Computed values

When an As substitutional on O (As_O) in a sheet of magnesium titanate (1 out of 18) is calculated with DFT-HSE06 (remark: doubtful), the electron affinity is 2.60 eV.
We ran DFT-PBEsol on the (010) surface of In2Al2N3As [Cm] (7.0 Å film) and found that its ionization energy is 5.23 eV.
We ran DFT-PBEsol on the gallium indium nitride GaInN2 [P3m1] and found that its lattice constant a is 3.354 Å, its lattice constant c is 5.499 Å, its density is 6.589 g/cm³, its mean distance to the nearest neighbour is 1.994 Å and its mean distance from In to its 4 nearest neighbours is 2.119 Å.
When In2GaAs2Sb(010) surface [Cm] (6.4 Å thick) is calculated with DFT-PBEsol, the surface energy is 0.54 J/m2.
When a neutral O-site vacancy (V_O) (next to 2 Ta and 1 W) in tungsten tantalum oxide WTaO4 [P-42_1m] (periodic cell with 24 atoms) is calculated with DFT-r2SCAN, the mean outward shift of the defect site's first shell of neighbours is -0.137 Å and the largest shift of a host atom is 0.366 Å.
When an In substitutional on Sn (In_Sn) in SnPbSeTe [R3m] (1 out of 7) is calculated with rVV10, the lattice constant a is 4.488 Å, the lattice constant c is 22.07 Å, the mean distance from the doped site to its 6 nearest neighbours is 3.185 Å and the change in volume per atom is -1.805 %.
We ran RPBE on the (10-10) surface of GaAl [R-3m] (5.0 Å film) (remark: doubtful) and found that its density of states within about 0.2 eV of the Fermi level is 0.391 states/eV per atom.
When a neutral Sn-site vacancy (V_Sn) (site 2 of 3) in Sn3GeSi2N8 [Pm] (periodic cell with 28 atoms) is calculated with DFT-PBE, the net spin moment of the cell is 4 μB and the largest spin moment on one atom is 0.295 μB.
When Pb2SeTe(11-20) surface [R-3m] (4.5 Å thick) is calculated with DFT-PBE, the surface energy is 0.17 J/m2.
We ran DFT-PBEsol on the (11-20) facet of copper niobium oxide CuNbO3 [R-3c] (7.7 Å thick) and found that its surface energy is 0.93 J/m2.
When a neutral Y-site vacancy (V_Y) in yttrium scandium indium nitride YScInN3 [P3m1] (periodic cell with 24 atoms) is calculated with DFT-PBEsol, the calculated widest gap near the Fermi level is 1.512 eV and the calculated gap between filled and empty levels is 0.000 eV.
We ran rVV10 on GeSb2Se2Te2 [Cm] and found that its lattice constant a is 27.33 Å, its lattice constant b is 4.221 Å, its lattice constant c is 7.306 Å, its density is 5.769 g/cm³, its mean distance to the nearest neighbour is 2.877 Å and its β of the conventional cell is 95.05 °.
We ran DFT (LDA) on the Al-In compound AlIn3 [Pm-3m] and found that its formation energy is 0.11 eV/atom.
We ran DFT-r2SCAN on Ag on a lattice site (Ag_Os) in hexagonal close-packed osmium (6.25% Ag doping, +1.5% biaxial strain in the (0001) plane) and found that its density of states within about 0.4 eV of the Fermi level is 0.706 states/eV per atom.
We ran DFT-PBE on Na4MgTe2Cl2(100) surface [I4/mmm] (5.9 Å thick) and found that its electron affinity is 2.71 eV.
When GaAl3As3Sb(010) surface [Cm] (6.1 Å thick) is calculated with MACE-MPA-0+D3(BJ) (machine-learned potential), the surface energy is 0.80 J/m2.